Calculated properties

Crystal	Space group	System	Functional	Result
Zr4PdSi	P4/mcc, no. 124	(1 0 0) surface plane	DFT-r2SCAN	E_vac − E_F 3.74 eV
AgMgInSe3	Cm, no. 8	-	DFT-HSE06	calculated energy gap 1.19 eV
Y2AuSe	Cmcm, no. 63	neutral Se vacancy	DFT-r2SCAN	net moment change per monovacancy (ΔM_vac) 0.00 Bohr magnetons
Rh5Sn3	Pbam, no. 55	-	DFT-r2SCAN	shear modulus μ 62 GPa; elastic modulus 168 GPa
Ag2HgGeS4	Pc	-	DFT-r2SCAN	shear modulus μ 15 GPa; elastic modulus 41 GPa
Li2HgSnTe4	I-42m	-	r2SCAN+rVV10	E_f -0.55 eV per atom
FeNiPt2	P4/mmm, no. 123	(1 0 1) surface plane	DFT-r2SCAN	surface energy 2.23 J m-2
LiScCuAl	F-43m, no. 216	(2 1 0) surface plane	DFT-r2SCAN	E_vac − E_F 3.33 eV
LuCoC2	Amm2, no. 38	-	DFT-r2SCAN	E_f -0.37 eV per atom
Sr7ZnZr8(BO3)16	P1, no. 1	no spin	r2SCAN0	calculated energy gap 7.26 eV
LuZr2N3	P-3m1, no. 164	neutral N vacancy	DFT-r2SCAN	net moment change per monovacancy (ΔM_vac) 0.00 Bohr magnetons
Ag2Zn3	C2/m, no. 12	-	DFT-r2SCAN	V/N 15.2 A^3/atom
InGaSnO5	P2/m, no. 10	-	r2SCAN+rVV10	shear modulus μ 64 GPa; elastic modulus 169 GPa
Zr4PtGa	P4/mcc, no. 124	(1 1 2) surface plane	DFT-r2SCAN	E_vac − E_F 3.78 eV
Ba2SrTeO6	R-3, no. 148	-	DFT-r2SCAN	total magnetic moment per atom 0.00 μB per atom
HgMoN2	P6_3/mmc, no. 194	-	r2SCAN+rVV10	shear modulus μ 83 GPa; elastic modulus 220 GPa
CdGa4As4Se	R3m, no. 160	-	DFT-r2SCAN	ε_∞ (r2SCAN) 10.71
gadolinium orthoniobate (GdNbO4)	C2/c, no. 15	neutral Nb vacancy	DFT-r2SCAN	net moment change per monovacancy (ΔM_vac) 1 Bohr magnetons
Mg2ZnO3	P-3m1, no. 164	-	r2SCAN+rVV10	interband spacing to the next-higher band at the electron band edge 3.45 eV; minimum splitting between the top two valence bands near the VBM 0.00 eV; smallest principal effective mass of holes 2.12 m_e; m_h* along the heaviest direction 5.93 m_e; depth of the highest opposite-spin valence state below the valence band maximum 0.00 eV; energy separation between the highest and second-highest valence bands at the VBM k-point 0.00 eV
La2Cu4Ge3As	P4mm, no. 99	-	DFT-r2SCAN	total magnetic moment per atom 0.00 μB per atom
InAsS4	I-4	-	G₀W₀@r2SCAN	calculated G0W0 band gap 3.44 eV
Mg3RhSn	Cmcm	(010) surface	DFT-PBEsol	surface energy 0.96 J m-2
Bi7Ru16SbO48	P-31m, no. 162	-	DFT-r2SCAN	E_f -1.16 eV per atom
PrAgOSe	P4/nmm, no. 129	-	the study of doping limits (r2SCAN, against HSE06's band edges)	E_C − E_F at the n-type doping limit 1.08 eV; p-type doping limit relative to the valence band maximum -0.44 eV